Calculations on the bimolecular gas-phase abstraction step OH + RhH(PF3)4 → H2O + Rh(PF3)4 with ωB97X-D3(BJ) yield an internuclear separation of the reacting Rh–H bond in the first reactant of 1.59 angstrom, a Rh–H Mayer bond order in the first reactant (reacting bond) of 0.77 and a Rh Hirshfeld charge (first reactant) of -0.02 e.

Calculations on the gas-phase abstraction RhH(PF3)4 + NH2 → Rh(PF3)4 + NH3 with ωB97X-D3(BJ) yield an internuclear separation of the reacting Rh–H bond in the first reactant of 1.59 angstrom, a Rh–H Mayer bond order in the first reactant (reacting bond) of 0.77 and a Rh Hirshfeld charge (first reactant) of -0.02 e.